First-principles data

r2SCAN meta-GGA predicts that ErMo6Se8 in R-3 has a modulus of rigidity of 38.9 GPa, a Young's modulus E of 101 GPa, a lateral contraction ratio ν of 0.29, a ρ of 7.45 g/cc, a hydrostatic bulk modulus of 77.7 GPa and a universal anisotropy of 1.3.

r2SCAN meta-GGA gives Hf2ZrIr2CuAl3 in Amm2 a modulus of rigidity of 77.4 GPa, a Young's modulus E of 201 GPa, a lateral contraction ratio ν of 0.30, a ρ of 10.7 g/cc, a hydrostatic bulk modulus of 167 GPa and a universal anisotropy of 1.2.

r2SCAN meta-GGA gives Y2Rh2In in C2/c a modulus of rigidity of 30.7 GPa, a Young's modulus E of 83.6 GPa, a lateral contraction ratio ν of 0.36, a ρ of 7.73 g/cc, a hydrostatic bulk modulus of 102 GPa and a universal anisotropy of 0.33.

r2SCAN meta-GGA gives silver yttrium double molybdate (YAgMo2O8) in P-1 a modulus of rigidity of 34.3 GPa, a Young's modulus E of 88.9 GPa, a lateral contraction ratio ν of 0.30, a ρ of 5.45 g/cc, a hydrostatic bulk modulus of 58.1 GPa and a universal anisotropy of 2.7.